DFT results

| Crystal | Symmetry | Case | Theory | Remark | Result |
|---|---|---|---|---|---|
| bare (110) face of tungsten | - | reaction Mo(cht)(CO)3 → C10H7MoO3* + H* (by C-H scission; Mo(cht)(CO)3 = tricarbonyl(cycloheptatriene)molybdenum) at a full inhibitor layer of aniline (bound by aniline → C6H6N* + ½ H2; 2.0 per nm²), less one molecule per cell,, 1.48 nm² slab cell, gas phase at 10 Pa | transition-state theory on optB88-vdW//r2SCAN+rVV10 | not checked against measurements; with estimated vibrations | Arrhenius activation energy of the reaction from the adsorbed state (250 °C) 0.29 eV; log10 of the rate constant of the reaction from the adsorbed state in s⁻¹ (250 °C) 10.3; log10 of the reverse rate constant in s⁻¹ (250 °C) 4.1; log10 of the reaction probability per collision (250 °C) 0.0 |
| [Fe(H2O)6]^3+ + C6H4O2^2- = [Fe(C6H4O2)(H2O)4]^+ + 2 H2O (aqueous) | - | ligand, in any protonation state: catecholate | ωB97M-V/C-PCM//B3LYP-D4 with no outer waters | the same calculation in ωB97M-V/SMD missed its lab check; a ligand is largely a radical, so the oxidation state is only formal | log10 of the binding constant at 25 °C 73.0 |
| +2 charged peroxide defect (self-trapped holes) in amorphous indium gallium zinc oxide (In:Ga:Zn = 4:1:1) | - | averaged over sites at the valence band maximum, Fermi level at the CBM, relative to the defect-free film | hybrid DFT (HSE06) | a learned potential made the glass; not checked against measurements, and a related check on crystals missed | formation energy (charge +2) 2.49 eV |
| reaction VH2(g) + e⁻ → VH⁺(g) + H⁻(g) + e⁻ | - | - | CCSD(T)//ωB97X-D3(BJ) | not checked against measurements | thermochemical threshold energy at 0 K 8.78 eV |
| gas-phase DEA channel MoO2(NH2) + e⁻ → MoO2⁻ + NH2 | - | - | r2SCAN-D4//ωB97X-D3(BJ) | not checked against measurements | thermochemical threshold energy at 0 K 2.15 eV |
| otherwise H-covered Si(001)-2×1 | - | reaction SiH2Cl* + H* → SiH2* + HCl(g) (elimination from an adsorbed fragment; the group's Cl leaves with the other site's H, and its Si atom bonds to that site) at neighbouring atoms of two dimers in one row (Si-SiH2Cl and Si-H), 2.36 nm² cell | HSE06-D3(BJ)//r2SCAN+rVV10 | not checked against measurements | activation barrier (from the start of the path) 2.92 eV; reverse barrier (from the adsorbed products) 1.07 eV; overall barrier (largest rise from any state to a later one, desorption included) 2.92 eV |
| 4H-SiC | P63mc | B on Si's site next to N on C's site, 4H polytype, charge 0, on the Si site with 4 C at 1.89 to 1.90 Å and the C site with 4 Si at 1.88 to 1.90 Å | DFT (r2SCAN) | such values missed their lab check | initial-state C 1s binding-energy shift from the perfect crystal (mean over 3 atoms 2.2 Å from the defect's centre) 0.07 eV; initial-state C 1s binding-energy shift from the perfect crystal (mean over 4 atoms 3.2 Å from the defect's centre) 0.08 eV; initial-state C 1s binding-energy shift from the perfect crystal (mean over 3 atoms 4.0 Å from the defect's centre) -0.02 eV |
| In at the (10-11)[1-210] symmetric tilt grain boundary in hcp Ru | - | substituting for Ru 2.3 Å from the boundary plane, one solute atom per 0.66 nm² | DFT (r2SCAN) | this method missed its lab check | segregation energy from a substitutional site in bulk Ru (negative if bound) -0.28 eV |
| amorphous multicomponent oxide with In, Ga and Zn cations in a mole ratio of 10:1:1 | - | O atom (neighbours In at 2.04 Å (which has 5 O), In at 2.08 Å (6 O), In at 2.09 Å (5 O)), quenched sample no. 4, free of defects | r2SCAN ΔSCF | not checked against measurements; a learned potential made the glass | core-level O 1s binding-energy shift (relative to its element's mean in the defect-free film) -0.24 eV |
| zinc-blende indium phosphide | F-43m | point defect B_P, 1E20 defects/cc, defect charge -2, free-carrier scattering off | HSE06 (partly with r2SCAN force constants) + T-matrix and Boltzmann transport | the same calculation in r2SCAN missed its lab check on dopants that give free carriers; the defect's scattering is probably a little low | mean phonon-defect scattering rate from the force-constant change alone (0.5 THz) 0.0038 ns⁻¹; mean phonon-defect scattering rate from the force-constant change alone (1 THz) 0.13 ns⁻¹; mean phonon-defect scattering rate from the force-constant change alone (1.5 THz) 4.8 ns⁻¹; mean phonon-defect scattering rate from the force-constant change alone (2 THz) 36 ns⁻¹; mean phonon-defect scattering rate from the force-constant change alone (3 THz) 40 ns⁻¹ |
| polar orthorhombic (Pca21) HfO2 with Mg on 6.25% of the cation sites and compensating vacancies on 3.12% of the O sites | - | stress-free, one quasi-random Hf30Mg2O62 cell | DFT (LDA) | - | mean static permittivity (at fixed strain) 20.9; static permittivity along the long axis a (at fixed strain) 18.5; static permittivity along b (at fixed strain) 22.1; static permittivity along the polar axis c (at fixed strain) 22.2 |
| amorphous In-Zn-O with In:Zn = 2:1 | - | O atom (bonded to 2 In and 1 Zn; 3.52 Å from the defect) at an O vacancy (charge +2; the missing O was bonded to 4 In; nearest metals In at 2.0 Å, In at 2.1 Å, In at 2.3 Å, In at 2.6 Å and In at 3.4 Å) | DFT (r2SCAN) | such values missed their lab check; a learned potential made the glass | quadrupole coupling C_Q of ¹⁷O 5.04 MHz; field-gradient asymmetry η 0.14 |
| gas-phase dissociative ionization e⁻ + Rh(EtCp)(CO) → Rh(EtCp)⁺ + CO + 2 e⁻ | - | - | B2GP-PLYP-D3(BJ)//ωB97X-D3(BJ) | not checked against measurements; a ground state's spin is unsure | thermochemical threshold energy at 0 K 8.55 eV |
| IrH/Ir(111) adsorption system | - | - | rev-vdW-DF2 | - | shortest bond from adsorbate Ir to surface Ir 2.45 Å; Ir-H bond length within the adsorbate 1.63 Å |
| BeO | P63mc | slip by 1/3[-12-10] on (10-10), between atomic planes 1.54 Å apart, under 2% tensile biaxial strain in the plane | HSE06 on r2SCAN geometries | not checked against measurements | unstable stacking fault energy (relaxed only along the normal) 2760 mJ/m² |
| reaction Rh(CH2CHCHCH2)(Cp)* → Rh(CH2CHCHCH)(Cp)* + H* on Rh(111) | - | - | r2SCAN+rVV10//rev-vdW-DF2 | the same calculation in rev-vdW-DF2 missed its lab check; DFT didn't follow the whole path; the slab's lower magnetic state isn't used | activation barrier from the adsorbed reactant 0.57 eV; energy of the transition state relative to the gas-phase reactant -2.72 eV |
| Ta (tantalum) | Im-3m | Mn_i diffusion | RPBE on r2SCAN geometries | not checked against measurements; a lower path may be missing; activation energies built on it missed their lab check | migration barrier (in all three dimensions) 0.26 eV |
| the reactant complex of the gas-phase ligand exchange TaBr5 + AlI3 → TaBr4I + AlBrI2 | - | singlet | ωB97X-D3(BJ) | - | entropy at 298 K and 1 bar relative to the separated reactants -169.2 J/(mol K); total Hirshfeld charge on the first reactant's atoms 0.34 e |
| interstitial H at the Σ3 (111)[1-10] symmetric tilt grain boundary in IrAl with the CsCl structure | - | one impurity atom per 0.62 nm² | RPBE | not checked against measurements; the fracture surfaces are metastable | Rice-Wang change in the work of separation per solute atom (negative if embrittling) (solute at its most stable site on either fracture surface) -0.95 eV |
| adsorbed silicon atom on the Si-terminated surface of (10-10)-oriented C40 NbSi2 | - | surface atoms displaced to the lowest-energy structure found in the as-cut cell | RPBE + transition-state theory with r2SCAN vibrations | the same calculation in r2SCAN missed its lab check on pure metals' adatoms | log10 of the defect's own diffusion coefficient in cm²/s at 300 °C (across [010]) -9.7; log10 of the surface mass-transport diffusivity δD in cm³/s at 100 °C (across [010], stoichiometric crystal) -23.5; log10 of the surface mass-transport diffusivity δD in cm³/s at 300 °C (across [010], stoichiometric crystal) -18.6; log10 of the surface mass-transport diffusivity δD in cm³/s at 400 °C (across [010], stoichiometric crystal) -17.3 |
| hydroxylated (-111) face of monoclinic-phase HfO2 with singly coordinated OH at 2.3 nm⁻² and bridging OH at 2.3 nm⁻² | - | band of the antisymmetric Hf-O stretch of O bonded to three Hf (mixed with the bend of OH bonded to two Hf; skeletal bend at Hf bonded to seven O; one mode per cell) at the reacting site after the step O-HfCl3* + H2O → O-HfCl2(OH)* + HCl (earlier: HfCl4 binds at O-H and loses Cl as HCl), 1.3 nm² surface cell | rev-vdW-DF2 | the product may have lower forms | mean length of the stretching bonds 2.018 Å |
| adsorbed Cl atom on Ti5Si3(0001) with mixed Si–Ti termination | - | - | detailed balance with unit sticking on rev-vdW-DF2 | this method missed its lab check on binding energies; the program warned about an electronic state | log10 of the desorption rate constant in s⁻¹ (200 °C) -39.2; log10 of the desorption rate constant in s⁻¹ (300 °C) -29.8; log10 of the desorption rate constant in s⁻¹ (400 °C) -23.2 |
| a-InGaZnO4 | - | In atom (bonded to 5 O and 1 H; to 6 O without the defect; 2.16 Å from the defect) at an O vacancy holding one H (charge +1; as H on metal; the missing O was bonded to 1 In, 1 Ga and 1 Zn; nearest metals Zn at 1.9 Å, Ga at 2.0 Å, In at 2.2 Å, Ga at 2.6 Å and Ga at 2.9 Å) | DFT (r2SCAN) | such values missed their lab check, which had only other elements; a learned potential made the glass | quadrupole coupling C_Q of ¹¹⁵In 300 MHz; field-gradient asymmetry η 0.78 |
| Si(CH3)3(OC(CF3)(CHC(CF3)(O)))(ads) on Cu(111) | - | - | r2SCAN+rVV10//rev-vdW-DF2 | the same calculation in rev-vdW-DF2 missed its lab check | adsorption energy (negative if bound) -1.55 eV; formation energy (against CH4(g), SiH4(g), H2O(g), HF(g) and H2(g)) 9.16 eV |
| zinc-blende gallium arsenide | F-43m | vacant As lattice site, 1E20 defects/cc, defect charge +1, free-carrier scattering off | HSE06 (partly with r2SCAN force constants) + T-matrix and Boltzmann transport | the same calculation in r2SCAN missed its lab check on dopants that give free carriers; the defect's scattering is probably a little low; a lower structure may have been missed; this charge state may not be the stable one | lattice thermal conductivity at 200 K 21.9 W/(m K); lattice thermal conductivity at 400 K 13.9 W/(m K); lattice thermal conductivity at 600 K 10.4 W/(m K) |
| gas-phase reaction RhF → Rh + F | - | - | a collision-limit estimate on r2SCAN-D4//PBE0-D3(BJ) | not checked against measurements; spin-orbit coupling is treated only roughly; a ground state's spin is unsure; the program warned about an electronic state | log10 of an upper bound on the high-pressure rate constant in s⁻¹ (200 °C) -32.4; log10 of an upper bound on the high-pressure rate constant in s⁻¹ (300 °C) -24.1; log10 of an upper bound on the high-pressure rate constant in s⁻¹ (400 °C) -18.3 |
| a-Al2O3 (7.2 OH/nm²) | - | MoO2Cl2 adsorbed on a full inhibitor layer of CF3C2H4SH (bound by CF3C2H4SH + OH* → C3H4SF3* + H2O; 2.7 per nm²), surface cell area 1.11 nm² | transition-state theory on optB88-vdW//r2SCAN+rVV10 | not checked against measurements; one patch of a glass that a learned potential made; the slab has a lower form; with estimated vibrations | Arrhenius activation energy of molecular desorption (400 °C) 1.28 eV; log10 of the rate constant of molecular desorption in s⁻¹ (250 °C) 4.9; log10 of the rate constant of molecular desorption in s⁻¹ (400 °C) 7.7; log10 of the rate constant of molecular desorption in s⁻¹ (550 °C) 9.4 |
| SiH* → H* + Si* on Si-precovered Mo(110) (14.3 Si atoms/nm²) | - | supercell area of 1.12 nm² | rev-vdW-DF2 | this method missed its lab check on clean surfaces' barriers; the surface itself rearranges | activation barrier from the adsorbed reactant 0.34 eV; energy of the transition state less that on the clean surface, both relative to the gas 1.16 eV |
| the gas-phase dissociation Zr(SH)3⁺ → Zr(SH)2 + SH⁺ | - | - | ωB97M-V//ωB97X-D3(BJ) | not checked against measurements; a ground state's spin is unsure | dissociation energy at 0 K 7.34 eV |
| bare m-ZrO2(-111) surface | - | surface Zr atom (bonded to 6 O, and to Xe of the adsorbate; 1.2 Å below the adsorbate-free surface's top heavy atom) beside reacted XeF2 (split into Xe (on Zr) and 2 × F (on Zr)), adsorbed at an areal density of 0.75/nm² | HSE06 ΔSCF on r2SCAN+rVV10 geometries | its lab check passed, but had no case like this; its calibration, in a metal, may not carry over; other products may be lower; less sure for a transition metal in a compound | core-level Zr 3d5/2 binding energy (from the vacuum level of the adsorbate-free surface, calibrated to one measured line) 186.89 eV |
| amorphous Ga2O3 | - | Ga atom (bonded to 5 O; 2.41 Å from the defect) at an O vacancy (charge 0; the missing O was bonded to 3 Ga; nearest metals Ga at 1.3 Å, Ga at 1.7 Å, Ga at 2.4 Å, Ga at 3.3 Å and Ga at 3.7 Å) | HSE06 on r2SCAN geometries | such values missed their lab check; a learned potential made the glass | quadrupole coupling C_Q of ⁷¹Ga 11.6 MHz |
| monoclinic P21/c HfO2 with 3.12% cation-site Ba doping and 1.56% of O sites vacant for charge compensation | - | on a (111) polar-phase template at -1% epitaxial strain, in its own energetically favored orientation, one Hf31BaO63 quasirandom configuration | r2SCAN+rVV10 | not checked against measurements | energy relative to the polar Pca21 film 42.4 meV per formula unit |